First-principles data

Calculations on the reaction Ru(dmpd)* + H2 → RuH* + Hdmpd on amorphous Ta2O5 with 4.7 OH/nm² after O-H* + Ru(dmpd)2 → O-Ru(dmpd)* + Hdmpd (lateral cell area 1.27 nm², under 10 Pa of gas) with transition-state theory on optB88-vdW//r2SCAN+rVV10 (remark: not checked against measurements; one patch of a glass that a learned potential made; the precursor's own reaction is doubtful; the reference surface relaxed to a lower form; the saddle covers only part of the step; the slab has a lower form) yield a Arrhenius activation energy of the reaction from the adsorbed state (250 °C) of 0.23 eV, a log10 of the rate constant of the reaction from the adsorbed state in s⁻¹ (250 °C) of 10.3, a log10 of the reverse rate constant in s⁻¹ (250 °C) of 12.8 and a log10 of the forward rate per site in s⁻¹, ignoring the reverse reaction (250 °C) of 2.2.
With rev-vdW-DF2//r2SCAN+rVV10, we obtain for the reaction [C4H11O3Si]* + Mo(CO)6 → [C4H11O3Si]Mo(CO)5* + CO at a full inhibitor layer of butyltrihydroxysilane (bound by Si(nBu)(OH)3 → SiC4H11O3* + ½ H2; 5.6 per nm²) on TiN(100) (clean surface) (simulation cell cross-section 1.78 nm²) (remark: not checked against measurements; from a constrained structure, not a true saddle) a transition-state energy (relative to the separated reactants) of 6.52 eV and an activation barrier (from the adsorbed state) of 6.78 eV.
Calculations on the reaction Hf(NMe2)4 → Hf(NMe2)3* + NMe2* (Hf(NMe2)4 = tetrakis(dimethylamido)hafnium) at a full inhibitor layer of butyltrihydroxysilane (bound by Si(nBu)(OH)3 → SiC4H11O3* + ½ H2; 5.4 per nm²) on W (110), bare (lateral cell area 1.48 nm², under 10 Pa of gas) with transition-state theory on optB88-vdW//r2SCAN+rVV10 (remark: not checked against measurements; a surface atom is drawn up, over an unknown barrier; from a constrained structure, not a true saddle; its electronic state is in doubt; the final products' energy is unknown; with estimated vibrations) yield a log10 of the net rate per site in s⁻¹, ignoring competing reactions (150 °C) of -151.0, a log10 of the net rate per site in s⁻¹, ignoring competing reactions (250 °C) of -123.5 and a log10 of the net rate per site in s⁻¹, ignoring competing reactions (350 °C) of -104.8.
With rev-vdW-DF2//r2SCAN+rVV10, we obtain for the reaction Si(nPr)Cl3 → Si(nPr)Cl2* + Cl* (Si(nPr)Cl3 = trichloro(propyl)silane) on amorphous HfO2 film surface with an areal OH density of 6.7/nm² (simulation cell cross-section 1.19 nm²) (remark: r2SCAN+rVV10 missed its lab check on barriers; a lower path may exist; one patch of a glass that a learned potential made; other bonds change too) a transition-state energy (relative to the separated reactants) of -0.28 eV.
Calculations on the reaction Hf(NMe2)4 → C8H23HfN4* + H* (by C-H scission; Hf(NMe2)4 = tetrakis(dimethylamido)hafnium) at a full inhibitor layer of butanethiol (bound by BuSH → C4H9S* + ½ H2; 5.9 per nm²) on Cu (100), bare (lateral cell area 1.01 nm², under 10 Pa of gas) with transition-state theory on rev-vdW-DF2//r2SCAN+rVV10 (remark: not checked against measurements; a surface atom is drawn up, over an unknown barrier; from a constrained structure, not a true saddle; the final products' energy is unknown; with estimated vibrations) yield a log10 of the net rate per site in s⁻¹, ignoring competing reactions (150 °C) of -48.1, a log10 of the net rate per site in s⁻¹, ignoring competing reactions (250 °C) of -39.9 and a log10 of the net rate per site in s⁻¹, ignoring competing reactions (350 °C) of -34.3.
Calculations on MoF6 adsorbed on bare NiAl(110) (0.92 nm² cell) with transition-state theory on r2SCAN+rVV10 (remark: not checked against measurements; the adsorbed molecule has a nearly broken bond) yield a Arrhenius activation energy of molecular desorption (250 °C) of 3.15 eV, a log10 of the prefactor of molecular desorption in s⁻¹ (250 °C) of 17.1, a log10 of the rate constant of molecular desorption in s⁻¹ (150 °C) of -20.5, a log10 of the rate constant of molecular desorption in s⁻¹ (250 °C) of -13.3, a log10 of the rate constant of molecular desorption in s⁻¹ (350 °C) of -8.4 and a log10 of the rate constant of molecular desorption in s⁻¹ (450 °C) of -4.9.
Calculations on the reaction C5H5N* + H2O → C5H5NO + 2 H* at a full inhibitor layer of pyridine (bound by pyridine → C5H4N* + H*; 2.0 per nm²) on a-MoO3 with 4.1 OH/nm² (Mo native oxide model) (simulation cell cross-section 1.46 nm²) with rev-vdW-DF2//r2SCAN+rVV10 (remark: r2SCAN+rVV10 missed its lab check on layers' densities and losses; one patch of a glass that a learned potential made) yield a reaction energy (from the separated reactants to the separated products, with the surface annealed) of 0.66 eV.
Calculations on the reaction [C8H17S]* + Hf(NMe2)4 → NMe2* + [C8H17S]Hf(NMe2)3 (Hf(NMe2)4 = tetrakis(dimethylamido)hafnium) at a full inhibitor layer of 1-octanethiol (bound by OctSH → C8H17S* + ½ H2; 5.7 per nm²) on Ru (0001), bare (simulation cell cross-section 1.57 nm²) with r2SCAN+rVV10 (remark: not checked against measurements; an inhibitor lifts off the surface, over an unknown barrier; from a constrained structure, not a true saddle) yield a transition-state energy (relative to the separated reactants) of 7.58 eV and an activation barrier (from the adsorbed state) of 8.08 eV.
Calculations on the reaction Ge-H* + MoO2Cl2 → Ge-MoO2Cl* + HCl on H/Si0.5Ge0.5(100)-(2×1) (two H per dimer, one on each atom) (lateral cell area 1.22 nm², under 10 Pa of gas) with transition-state theory on optB88-vdW//r2SCAN+rVV10 (remark: r2SCAN+rVV10 missed its lab check on sticking probabilities; one random arrangement of the alloy; with estimated vibrations) yield a log10 of the rate constant of the reaction from the adsorbed state in s⁻¹ (250 °C) of 2.6.
Calculations on bis(2,4-dimethylpentadienyl)ruthenium adsorbed on amorphous Al2O3 film surface with an areal OH density of 7.2/nm² (simulation cell cross-section 2.22 nm²) with transition-state theory on ωB97M-V//r2SCAN+rVV10 (remark: not checked against measurements; one patch of a glass that a learned potential made; the slab has a lower form) yield a Arrhenius activation energy of molecular desorption (250 °C) of 1.11 eV, a log10 of the rate constant of molecular desorption in s⁻¹ (150 °C) of 4.5, a log10 of the rate constant of molecular desorption in s⁻¹ (250 °C) of 7.1, a log10 of the rate constant of molecular desorption in s⁻¹ (350 °C) of 8.8 and a log10 of the rate constant of molecular desorption in s⁻¹ (450 °C) of 10.0.
Calculations on (tert-butylimido)tris(dimethylamido)tantalum adsorbed on a full inhibitor layer of aniline (bound by aniline → C6H6N* + ½ H2; 2.6 per nm²), less one molecule per cell, on Mo (110), bare (simulation cell cross-section 1.54 nm²) with r2SCAN+rVV10 (remark: not checked against measurements; its electronic state is in doubt) yield a molecular adsorption energy (negative if bound) of -1.16 eV.
With transition-state theory on rev-vdW-DF2//r2SCAN+rVV10, we obtain for bis(cyclopentadienyl)ruthenium adsorbed on dimerized Si(100)-(2×1) surface saturated with one Cl atom per dimer atom (lateral cell area 1.18 nm², under 10 Pa of gas) (remark: not checked against measurements) a log10 of the equilibrium fractional coverage by the intact molecule, ignoring reactions (250 °C) of -8.6.